Q: What does HSE06 ΔSCF on r²SCAN geometries give for a Cu–Si defect pair (CuZn–SiZn) in ZnO (charge +1, atom: O with 1 Si at 1.63 Å and 2 Zn at 2.03 to 2.04 Å, 1.6 Å from the defect) (remark: such values missed their lab check)?
A: The ΔEB(O 1s) relative to the perfect crystal is 1.22 eV.

Q: What does HSE06 ΔSCF on r²SCAN geometries give for an O atom (of a hydroxyl; neighbours Zn at 1.97 Å (which has 4 O), Zn at 2.10 Å (5 O), In at 2.18 Å (6 O); H at 0.993 Å; 0.99 Å from the defect) at interstitial H (charge -1; as a hydroxyl; nearest metals Zn at 2.4 Å, Zn at 2.5 Å, Zn at 2.6 Å, In at 2.6 Å and Ga at 2.8 Å) in amorphous InGaZnO4 (remark: a learned potential made the glass; it may ionize in a larger cell; metals trap two of the electrons, and in HSE06 such forms are almost never as stable as charge +1; without the cell's charged background, about 0.2 eV higher per unit of positive charge)?
A: The ΔEB(O 1s) with respect to the pristine-film O average is 1.44 eV.

Q: What does HSE06 ΔSCF give for an O atom (bonded to 3 Al at 1.78 to 1.83 Å; 2.5 Å from the defect's centre; 2.5 Å into the amorphous Al2O3 from the interface) at an O vacancy (charge 0; 3.3 Å into the amorphous Al2O3 from the interface) in a stack of Al2O3 on cation-terminated In0.5Ga0.5As(001) (remark: atoms' shifts narrowly missed their lab check; one small model of the interface; the alloy is an ordered stand-in)?
A: The ΔBE (O 1s, same atom, with defect minus without) is -0.13 eV.

Q: What does HSE06 ΔSCF on r²SCAN geometries give for a H–O defect pair (H(i)–O(i)) in α-Al2O3 (charge -1, atom: O with 4 Al at 1.82 to 1.99 Å and 3 O at 2.08 to 2.23 Å, part of the defect) (remark: such values missed their lab check)?
A: The ΔEB(O 1s) relative to the perfect crystal is -1.88 eV.

Task: estimate the HSE06 ΔSCF result for an O atom (bonded to 2 Si at 1.62 Å with an angle of 124°; 5.5 Å into the amorphous SiO2 from the interface) in a stack of SiO2 on Si3N4 (remark: atoms' shifts narrowly missed their lab check; one small model of the interface).
Answer: O 1s XPS peak shift towards higher binding energy from the average position inside the amorphous SiO2 0.04 eV

Task: estimate the HSE06 ΔSCF result for an O atom (bonded to 3 Al at 1.86 to 1.91 Å; 2.4 Å from the defect's centre; 1.3 Å into the amorphous Al2O3 from the interface at the N face (000-1) of Al0.25Ga0.75N) at an O vacancy (charge +2; 3.2 Å into the amorphous Al2O3 from the interface at the N face (000-1) of Al0.25Ga0.75N) in a stack of Al2O3 on (0001)-oriented Al0.25Ga0.75N (remark: atoms' shifts narrowly missed their lab check; one small model of the interface; the glass has partly ordered; includes a wider rearrangement of the stack; atoms move off their sites; not converged with the cell's size).
Answer: ΔBE (O 1s, same atom, with defect minus without) 0.76 eV

Task: estimate the PBEsol ΔSCF on r²SCAN geometries result for C on O's site next to Mg on Hf's site in HfZrO4 in Pc (polar orthorhombic phase, Hf and Zr in alternate (001) planes, charge +2, on the O site with 2 Hf at 2.04 to 2.13 Å and 1 Zr at 2.17 Å, atom: O with 1 C at 1.30 Å, 1 Mg at 2.12 Å, 1 Zr at 2.38 Å and 1 Hf at 2.89 Å, 1.3 Å from the defect) (remark: such values missed their lab check).
Answer: ΔEB(O 1s) relative to the same site in the perfect lattice 2.81 eV and O 1s core-level shift with respect to the site-averaged pristine bulk value 2.58 eV

Task: estimate the PBEsol ΔSCF on HSE06 geometries result for an O atom (bonded to 2 Si at 1.63 Å with an angle of 151°; 0.2 Å into the Si from the Si/SiO2 interface at the channel's lower face) in a stack of HfO2/SiO2 on Si(001) (model 2) (remark: atoms' shifts narrowly missed their lab check; one small model of the interface; includes this model's interface dipole).
Answer: O 1s core-electron binding-energy shift ΔEb against the interior average of the amorphous SiO2 on the top face of the channel -1.34 eV, initial-state term of the O 1s XPS chemical shift, measured from the mean peak position within the amorphous SiO2 layer on the upper channel surface -0.38 eV and final-state term of ΔBE(O 1s) vs. avg. BE inside a-SiO2 on the channel's top side -0.96 eV

Q: What does r²SCAN ΔSCF give for a hydroxyl's O at an O vacancy holding two H (charge +2) in a-In–Ga–Zn–O with cation ratio In:Ga:Zn = 10:1:1 (remark: a learned potential made the glass; without the cell's charged background, about 0.2 eV higher per unit of positive charge)?
A: The avg. ΔBE(O 1s) (4 sites, vs. mean O BE of the defect-free film) is 1.46 eV, the minimum ΔEB(O 1s) over 4 sites, referenced to the mean for O in the defect-free film is 1.18 eV and the ΔBE(O 1s) relative to the O mean in the defect-free film (max of 4 sites) is 1.70 eV.

Q: What does r²SCAN ΔSCF give for an O atom (neighbours Ga at 1.83 Å (which has 4 O), Zn at 2.05 Å (4 O), In at 2.10 Å (6 O), Ga at 2.25 Å (5 O)) in a-In–Ga–Zn–O with cation ratio In:Ga:Zn = 2:1:1 (defect-free, quenched sample 6) (remark: not checked against measurements; a learned potential made the glass)?
A: The ΔEB(O 1s) with respect to the pristine-film O average is 0.00 eV.

Q: What does HSE06 ΔSCF on r²SCAN geometries give for a vacancy–vacancy defect pair (VMg–VO) in MgO (charge 0, atom: O with 5 Mg at 1.98 to 2.04 Å, 2.2 Å from the defect) (remark: such values missed their lab check)?
A: The ΔEB(O 1s) relative to the perfect crystal is -0.86 eV.

Q: What does r²SCAN ΔSCF on r²SCAN+rVV10 geometries give for an O atom (in CO; bonded to C) of reacted Mo(CO)6 (split into C5MoO5 (on Al and Ni) and CO (on Ni)) on bare NiAl(110) (coverage 1.08 per nm²) (remark: not checked against measurements; other products may be lower)?
A: The O 1s binding energy plus the adsorbate-free surface's work function, minus the 1s binding energy of O bonded to C in gaseous hexacarbonylmolybdenum is -2.62 eV, the initial-state part of the O 1s shift (relative to O bonded to C in gaseous hexacarbonylmolybdenum, after adding the adsorbate-free surface's work function) is -0.19 eV and the final-state (screening) part of the O 1s shift (relative to O bonded to C in gaseous hexacarbonylmolybdenum, after adding the adsorbate-free surface's work function) is -2.43 eV.

Q: What does r²SCAN ΔSCF give for an O atom (bonded to 1 Al at 1.86 Å and 2 Hf at 2.02 to 2.14 Å; bonded to the added Al; 2.1 Å into the amorphous HfO2 from the electrode's outer plane) at Al on Ti's site (0.3 Å outside the electrode's outer plane) in a stack of amorphous HfO2 layer between (001)-oriented TiN electrodes (remark: atoms' shifts narrowly missed their lab check; one small model of the interface; the stack has a lower, rebuilt form)?
A: The ΔBE (O 1s, same atom, with defect minus without) is 0.41 eV.

Q: What does r²SCAN ΔSCF on r²SCAN+rVV10 geometries give for an O atom (in O2; bonded to O, and to Si of the surface) of reacted O2 (turned into CH3O2 (with CH3 from the slab, on Si)) on SiO2(101) (α-cristobalite, 4.9 Si–CH3 nm⁻²) (coverage 0.61 per nm²) (remark: not checked against measurements; other products may be lower)?
A: The O 1s binding energy shift relative to O bonded to 2 H in gas-phase H2O is -1.94 eV, the initial-state component of the O 1s binding energy shift with respect to O coordinated by 2 H atoms in gaseous H2O is 0.97 eV and the O 1s core-level shift minus its initial-state part, relative to O bonded to 2 H in gas-phase H2O is -2.91 eV.

Task: estimate the HSE06 ΔSCF on r²SCAN+rVV10 geometries result for an O atom (bonded to Mo, and to Hf of the surface) of intact adsorbed MoO2Cl2 on monoclinic HfO2 with a fluorinated (001) face carrying bridging fluorine at an areal density of 7.6 nm⁻² (coverage 0.95 per nm²) (remark: not checked against measurements; one of several forms of this termination; the surface is metastable, as it has a lower form; partly dissociated, with a bond stretched by over 18%).
Answer: EB(O 1s) − EB(O 1s, O bonded to Mo in MoO2Cl2 gas) -1.48 eV

Q: What does HSE06 ΔSCF on r²SCAN+rVV10 geometries give for an O atom (in C2H3O2; bonded to C, and to Ga of the surface; one of 2 alike) of reacted acetic acid (split into C2H3O2 (on Ga) and H (on O)) on bare (010) β-Ga2O3 (coverage 0.73 per nm²) (remark: not checked against measurements; the surface is metastable, as it has a lower form; other products may be lower)?
A: The EB(O 1s) − EB(O 1s, O bonded to C in AcOH gas) is 0.35 eV.

Q: What does r²SCAN ΔSCF give for a vacant O site (VO) in hexagonal La2O3 in No. 164 (charge +2, on the O site with 4 La at 2.37 to 2.45 Å, atom: O with 6 La at 2.54 to 3.02 Å, 2.8 Å from the defect) (remark: such values missed their lab check)?
A: The ΔEB(O 1s) relative to the same site in the perfect lattice is 0.32 eV, the O 1s core-level shift with respect to the site-averaged pristine bulk value is 0.05 eV, the O 1s BE shift due to initial-state effects, relative to the same lattice site in the pristine bulk is 0.33 eV and the core-hole screening component of the oxygen 1s XPS chemical shift vs. the same crystallographic site in the defect-free crystal is -0.01 eV.

Q: What does r²SCAN ΔSCF on HSE06 geometries give for an O atom (bonded to 2 Si at 1.63 to 1.65 Å with an angle of 157°; 4.6 Å from the defect's centre; 0.5 Å into the amorphous SiO2 from the interface) at a regular Si-Si bond with added 2 F (charge 0; 1.1 Å into the Si from the interface) in a stack of SiO2 on Si(001) (model 2) (remark: atoms' shifts narrowly missed their lab check; one small model of the interface)?
A: The O 1s core-level shift with respect to the mean binding energy in the interior of a-SiO2 without the defect is -0.91 eV.

Task: estimate the RPBE ΔSCF on r²SCAN+rVV10 geometries result for an O atom (bonded to 2 H, and to Ru of the surface) of intact adsorbed H2O on Ru(0001)-p(2×2)-O (θ = 1/4, hcp sites) (coverage 0.99 per nm²) (remark: not checked against measurements).
Answer: ΔBE(O 1s) vs. O bonded to 2 H in gas-phase H2O, after adding the work function Φ of the adsorbate-free surface -1.28 eV

Q: What does HSE06 ΔSCF give for an O atom (bonded to 2 Si at 1.65 to 1.66 Å with an angle of 148°; 3.7 Å from the defect's centre; 0.2 Å into the Si0.75Ge0.25 from the interface) at interstitial H (charge -1; 3.4 Å into the Si0.75Ge0.25 from the interface) in a stack of SiO2 on Si0.75Ge0.25(001) strained to Si (remark: atoms' shifts narrowly missed their lab check; one small model of the interface; the alloy is an ordered stand-in; includes this model's interface dipole)?
A: The O 1s core-level shift with respect to the mean binding energy in the interior of a-SiO2 without the defect is -1.57 eV.

Task: estimate the r²SCAN ΔSCF result for an O atom (neighbours Zn at 1.97 Å (which has 4 O), Zn at 2.05 Å (6 O), In at 2.08 Å (6 O), In at 2.09 Å (5 O)) in a-In–Ga–Zn–O with cation ratio In:Ga:Zn = 2:3:1 (defect-free, quenched sample 1) (remark: not checked against measurements; a learned potential made the glass).
Answer: ΔEB(O 1s) with respect to the pristine-film O average -0.54 eV

Task: estimate the r²SCAN ΔSCF result for an O atom (neighbours In at 2.11 Å (which has 6 O), In at 2.17 Å (6 O), In at 2.17 Å (6 O)) in amorphous In-Ga oxide (In:Ga = 3:1) (defect-free, quenched sample 4) (remark: not checked against measurements; a learned potential made the glass).
Answer: ΔEB(O 1s) with respect to the pristine-film O average -0.45 eV

Q: What does PBEsol ΔSCF on HSE06 geometries give for an O atom (bonded to 1 H at 0.99 Å, 1 Ga at 1.90 Å and 1 Zn at 1.99 Å; bonded to the added H; 2.2 Å into the amorphous InGaZnO4 from the interface) at a Ga vacancy with added 2 H (charge +1; 2.0 Å into the amorphous InGaZnO4 from the interface) in a stack of all-amorphous Al2O3-on-InGaZnO4 stack (remark: atoms' shifts narrowly missed their lab check; one small model of the interface; includes a wider rearrangement of the stack; a lower structure may be missing)?
A: The ΔBE (O 1s, same atom, with defect minus without) is 1.69 eV, the O 1s ΔBE, initial-state part (with defect minus without, same atom) is 0.98 eV and the final-state component of the O 1s CLS vs. the same atom in the defect-free cell is 0.71 eV.

Q: What does PBEsol ΔSCF on HSE06 geometries give for an O atom (bonded to 2 Si at 1.62 to 1.63 Å with an angle of 124°; 1.7 Å into the amorphous SiO2 from the SiO2/Al2O3 interface nearest the channel's upper face) in a stack of Al2O3/SiO2/Si(001) (remark: atoms' shifts narrowly missed their lab check; one small model of the interface)?
A: The O 1s core-electron binding-energy shift ΔEb against the interior average of the amorphous SiO2 on the top face of the channel is -0.16 eV, the initial-state term of the O 1s XPS chemical shift, measured from the mean peak position within the amorphous SiO2 layer on the upper channel surface is -0.19 eV and the final-state term of ΔBE(O 1s) vs. avg. BE inside a-SiO2 on the channel's top side is 0.03 eV.